* HfTi3Rh4As4 (P-43m): SOGGA11 direction-averaged hole mass mh (harmonic mean) 0.489 m0, G_VRH 61.01 GPa, modulus of elasticity (Hill average) 162.1 GPa, highest zone-center phonon frequency of the computed cell 278.6 1/cm, excess enthalpy over a mechanical mixture of F-43m TiRhAs and F-43m HfRhAs 6.651 meV atom⁻¹, isotropic Poisson ratio (VRH) 0.329
* monoclinic Cd3PbSSe2Te (Cm), with the lattice vectors of PbZn3TeSSe2: r²SCAN mean nearest-neighbour distance 2.582 Å, mean bond length between the Cd site and its 4 nearest neighbours 2.606 Å
* tetragonal Al2BaSn2 (I4/mmm): TM ΔHf -0.3 eV/atom
* tetragonal CuMo2Ru (P4mm): TM density of states N(E) averaged over approximately EF ± 0.2 eV 1.006 states/eV per atom, avg. Fermi velocity vF 2.558 10⁵ m/s
* rhombohedral B2Se6SnTi (R-3): GGA-PBEsol lowest ω_opt(Γ) (< 0 if imaginary) 31.53 1/cm
* orthorhombic ordered KLi2P0.5Sb0.5 (Pmm2): GGA-PBEsol theoretical VBM–CBM gap 0.7 eV
* tetragonal Au2Ba4S8Sr (I4/mmm): HSE theoretical VBM–CBM gap 0.7 eV
* rhombohedral ordered Ga1.5In0.5S3 (R3): r2SCANh theoretical VBM–CBM gap 1.5 eV
* tetragonal FeHgPt2 (P4/mmm): PET-OMat-S (machine-learned potential) average volume per atom 16 Å³/atom
* WTiRu6 (P-6m2): HSE theoretical VBM–CBM gap 0.0 eV
* tetragonal CaRuSn (P4/nmm): r²SCAN (remark: doubtful) electron-phonon resistivity at 300 K 41 μΩ cm
* HBr phase III (Cmc21): HSE06+D3 lowest ω_opt(Γ) (< 0 if imaginary) 36.78 1/cm
* orthorhombic AuC2N3 (Cmcm): rVV10 average volume per atom 14 Å³/atom
* tetragonal AlCd2CuS4 (I-4): rev-vdW-DF2 theoretical VBM–CBM gap 0.8 eV
* tetragonal Ga3NP2 (I-4m2), -3% uniaxial deformation along [001], cell otherwise fixed: HSE theoretical VBM–CBM gap 1.3 eV
* tetragonal BaGa2GeMn (P4/mmm), under biaxial strain of +2.4% in the (100) plane, other dimensions fixed: HSE (remark: without LO-TO splitting) highest Γ-point phonon frequency 317 1/cm
* monoclinic Br6CdSn2 (C2/m): r2SCAN+rVV10 average volume per atom 30 Å³/atom
* InGeSb (P3m1): r²SCAN density of states N(E) averaged over approximately EF ± 0.4 eV 0.340 states/eV per atom, highest zone-center phonon frequency of the computed cell 165.4 1/cm
* AgAlS2 (P3m1), +3% biaxial strain in the (0001) plane, other dimensions held: PET-MAD-S 1.6 (machine-learned potential) energy relative to the unstrained structure 18.32 meV atom⁻¹, average of the two in-plane principal stresses (tension taken as positive) 4.987 GPa
* SrGa (C2/m): r2SCAN+SOC average volume per atom 34 Å³/atom
* hexagonal AsCePd (P63/mmc): PET-OMat-S (machine-learned potential) (remark: without LO-TO splitting) highest Γ-point phonon frequency 213 1/cm
* tetragonal Nb2Ni (I4/mcm), under biaxial strain of +0.8% in the (100) plane: MACE-MPA-0 (machine-learned potential) (remark: without LO-TO splitting) highest Γ-point phonon frequency 244 1/cm
* orthorhombic Br3I2NbRb2Se (Fmm2): DFT-LDA average volume per atom 32 Å³/atom
* orthorhombic Si2TaTi (Pmc21): PET-OMat-S (machine-learned potential) ΔHf -0.6 eV/atom